ZrTa₇C₄ in P3m1 was studied in PBEsol, where its B0 equals 249 GPa.

Mo₂Sn₃Te₁₀ in C2/m was studied in MACE-MPA-0 (machine-learned potential) (remark: doubtful: it relaxed to a cell whose proportions differ from the given one's by over 8%), where its B0 equals 28 GPa.

V₃Ir₅ in Amm2 was studied in PBEsol, where its B0 equals 326 GPa.

Within PBEsol, CaPt₂In in P6₃/mmc is found to have a B0 of 108 GPa.